Computed values

Q: What does r2SCAN+rVV10 give for NiGeSi2 (space group P-3m1)?
A: The formation energy from the elements is -0.25 eV/atom.

Task: estimate the r²SCAN result for Na3Sm2Tl4 (space group I4/mmm).
Answer: formation energy from the elements -0.28 eV/atom

Task: estimate the r2SCAN+D4, averaged at 300 K result for HgPtO2 (space group C2/m).
Answer: avg. mh* 1.85 m_e

Task: estimate the r²SCAN result for CdZn(SeCN)4 (space group P21).
Answer: net magnetic moment μ 0.00 μ_B/atom

Q: What does LDA give for Ba2Rh5B4 (space group Fmmm)?
A: The absorption length at 30.4 nm (TDDFT) is 18.9 nm, the absorption length at 58.4 nm (TDDFT) is 5.3 nm, the R(30.4 nm) from TDDFT is 1.16 % and the R(58.4 nm) from TDDFT is 18.5 %.

Task: estimate the r2SCAN, for the best-conducting or the mean polarisation result for Mg2HgGa (space group Fm-3m).
Answer: lowest plasmon energy ħω_p (highest-conductivity or averaged polarization) 11.36 eV

Q: What does PBE give for PdAgBi4 (space group P4/mmm)?
A: The average volume per atom is 26.4 Å3/atom.

Q: What does r²SCAN give for Ca2OsH6 (space group Fm-3m)?
A: The highest Γ-point phonon frequency without LO–TO splitting is 1972 1/cm, the minimum optical vibrational frequency is 171 1/cm and the in-phase vibration frequency of H and its periodic replicas is 1221 1/cm.

Task: estimate the HSE06 result for LuAuS2 (space group R-3m).
Answer: computed energy gap 2.62 eV

Task: estimate the PBEsol, quasi-harmonic to first order result for SmPaN2 (space group R-3m).
Answer: orientationally averaged linear TEC α at T = 300 K (GGA-PBEsol) 6.1 ppm/K, linear thermal expansivity α averaged from 300 K to 1000 K using the PBEsol functional 7.0 ppm/K, Grüneisen γ (PBEsol, 300 K) 1.44 and PBEsol thermal pressure coefficient at 300 K 3.43 MPa/K

Q: What does PBEsol give for BaTaO3 (space group Pm-3m) (wavelength: 633, thickness: 200)?
A: The lowest plasma energy ħω_p over all polarisations is 4.95 eV, the transparency bandwidth above the lowest plasmon energy is 0.00 eV, the R at 633 nm is 17 %, the −ε1/ε2 at 633 nm is 0.00, the color coordinate L* is 56 and the CIE a* is -19.

Q: What does r²SCAN give for Sm3NbO7 (space group C2221)?
A: The volumetric mass density is 7.01 g/cm^3 and the decomposition energy (negative if stable) is -11 meV/atom.

Q: What does r²SCAN give for Nb3Re3Si2B (space group P-6)?
A: The average volume per atom is 14.2 Å3/atom.

Q: What does a calculation of effective masses (r2SCAN on HSE06+D3's structure, without spin-orbit coupling) give for InSb2S4Cl (space group C2/m)?
A: The avg. mh* is 1.08 m_e, the conduction-band density of states effective mass is 0.96 m_e, the minimum directional electron effective mass is 0.20 m_e, the electron effective mass in the heaviest direction is 1.91 m_e, the vertical energy gap from the conduction band edge to the next band up is 0.29 eV and the hole density-of-states effective mass is 1.94 m_e.

Q: What does r²SCAN give for MgCd2As2 (space group P-3m1)?
A: The formation energy from the elements is -0.34 eV/atom.

Task: estimate the DD-r2SCANH with spin-orbit coupling result for AgReO4 (space group I41/a).
Answer: minimum direct energy gap less the fundamental gap with the dielectric-dependent hybrid DD-r²SCANH 0.13 eV

Task: estimate the r²SCAN result for NaGeP (space group P63mc).
Answer: electronic contribution to the dielectric constant 8.97

Q: What does PBEsol give for ThRhP (space group P63/mmc)?
A: The formation energy from the elements is -1.36 eV/atom.

Q: What does isotropic Eliashberg theory in r2SCAN give for Na2PdH5 (space group P4/mmm)?
A: The superconducting critical temperature Tc from the isotropic Eliashberg equations is 0.0 K.

Task: estimate the an optimally tuned hybrid with spin-orbit coupling result for zincblende AgI.
Answer: computed energy gap 3.05 eV
In experiments on it, the band gap is 2.8 eV (zincblende).

Task: estimate the r²SCAN result for ZrTi6Nb (space group R3m).
Answer: maximum atomic magnetic moment μ_max 1.03 μB, saturation magnetic polarisation Js 0.00 T and magnitude of the spin polarization at the Fermi level 0.0 %

Task: estimate the HSE06+D3 result for YAsBr6 (space group R3).
Answer: computed minimum vertical gap between the valence and conduction bands 4.09 eV, volumetric mass density 4.34 g/cm^3 and decomposition energy (negative if stable) 35 meV/atom

Q: What does r²SCAN give for TaN (space group I41md)?
A: The computed minimum vertical gap between the valence and conduction bands is 1.06 eV.

Task: estimate the r2SCAN+rVV10 result for Rb2CaH4 (space group I4/mmm).
Answer: volumetric mass density 2.45 g/cm^3, decomposition energy (negative if stable) 7 meV/atom and cohesive energy (E_coh) 2.34 eV/atom

Task: estimate the PBE result for YPd2As2 (space group I4/mmm).
Answer: volumetric mass density 7.94 g/cm^3, decomposition energy (negative if stable) 82 meV/atom, cohesive energy (E_coh) 4.29 eV/atom and electronic density of states at the Fermi level N(EF) 0.30 per eV per atom

Q: What does r2SCAN+rVV10 give for Cs4ZnGe3Cl12 (space group R3m) (remark: without LO-TO splitting)?
A: The highest Γ-point phonon frequency is 308 1/cm.

Task: estimate the r2SCAN+rVV10 result for TiB2O5 (space group Pnna).
Answer: formation energy from the elements -2.76 eV/atom

Q: What does PBE give for NiGaSi (space group F-43m)?
A: The net magnetic moment μ is 0.00 μ_B/atom.

Task: estimate the DD-RSH-CAM with spin-orbit coupling result for Na2MgGeS4 (space group Pc).
Answer: computed energy gap 4.67 eV

Q: What does HSE06 give for CaHgB4O8 (space group P-1)?
A: The average volume per atom is 12.1 Å3/atom.

Q: What does r²SCAN give for CaNb2AlC2 (space group P63/mmc)?
A: The average volume per atom is 15.2 Å3/atom.

Q: What does r2SCAN+rVV10, averaged at 300 K give for BaCuP (space group P213)?
A: The avg. mh* is 1.18 m_e.